With transition-state theory on optB88-vdW//r²SCAN+rVV10 (no better than guessing on published processes), we obtain for the initial uptake of TaCl5 with no inhibitor on bare Ru(0001) versus amorphous SiO2 with 4.1 OH per nm² (precursor at 10 Pa) (remark: r2SCAN+rVV10 missed its lab check on sticking probabilities; first steps on ideal surfaces, not a film's selectivity; one patch of a glass that a learned potential made; the slab has a lower form; this approach missed its lab check on selectivity; uptake on Ru(0001) may be too high) a base-10 logarithm of the uptake rate on Ru(0001) relative to SiO2 at 250 °C of 0.0, a base-10 logarithm of the uptake rate on Ru(0001) relative to SiO2 at 400 °C of 0.1 and a base-10 logarithm of the uptake rate on Ru(0001) relative to SiO2 at 550 °C of 0.2.